Computed values

Task: estimate the r²SCAN result for a pair made of a carbon-for-nitrogen substitution and a germanium-for-aluminum substitution (CN–GeAl) in AlN (aluminum nitride) (most stable geometry for each charge state) (remark: not checked against measurements).
Answer: lowest principal value of the defect elastic dipole, q = +1, Fermi energy at the valence-band maximum (expansion positive) 3.1 eV, intermediate principal value of the elastic dipole tensor (positive = expansive) for charge state +1, Fermi level at the VBM 4.2 eV and largest elastic dipole eigenvalue at charge +1, Fermi energy at the valence-band maximum (positive if the lattice expands) 9.3 eV

Task: estimate the HSE06 result for a pair made of a fluorine interstitial and a hydrogen interstitial (F_i–H_i) in monoclinic hafnium oxide [P21/c, #14] (most stable geometry for each charge state) (remark: not checked against measurements).
Answer: lowest eigenvalue of the elastic dipole tensor in charge state 0 (positive for lattice expansion) 0.6 eV, intermediate eigenvalue of the elastic dipole tensor in charge state 0 (positive for lattice expansion) 7.8 eV and elastic dipole tensor, max. principal value (q = 0, > 0 for expansion) 9.1 eV

Q: What does r²SCAN give for a technetium-for-silicon substitution (TcSi) in 4H-silicon carbide (most stable geometry for each charge state) (remark: not checked against measurements)?
A: The lowest principal value of the defect elastic dipole, q = -1, Fermi energy at the valence-band maximum (expansion positive) is 8.4 eV, the intermediate principal value of the elastic dipole tensor (positive = expansive) for charge state -1, Fermi level at the VBM is 8.4 eV and the largest elastic dipole eigenvalue at charge -1, Fermi energy at the valence-band maximum (positive if the lattice expands) is 11.9 eV.

Q: What does DD-r²SCAN give for an indium-vacancy complex (InSi–VSi) in Si (silicon) (most stable geometry for each charge state)?
A: The lowest eigenvalue of the elastic dipole tensor in charge state 0 (positive for lattice expansion) is -17.1 eV, the intermediate eigenvalue of the elastic dipole tensor in charge state 0 (positive for lattice expansion) is -5.4 eV and the elastic dipole tensor, max. principal value (q = 0, > 0 for expansion) is 0.9 eV.